First-principles data

[DFT-PBEsol] Cs2Al2N2S (No. 12): compression modulus = 43 GPa
[DFT-PBEsol] Ag2ZnPbTe4 (No. 82): compression modulus = 45 GPa